An O atom (bonded to 1 Ga and 3 Zn; 1.80 Å from the defect) at interstitial H (charge -1; as a hydroxyl; nearest metals Zn at 2.3 Å, Ga at 2.4 Å, Zn at 2.6 Å, Ga at 2.7 Å and Zn at 2.7 Å) in glassy InGaZnO4 was studied in LAK on r2SCAN geometries (remark: such values missed their lab check; a learned potential made the glass; the structure isn't a minimum in HSE06; it may ionize in a larger cell; metals trap two of the electrons, and in HSE06 such forms are almost never as stable as charge +1; includes a lasting rearrangement of the glass), where its quadrupole coupling C_Q of ¹⁷O equals -1.37 MHz.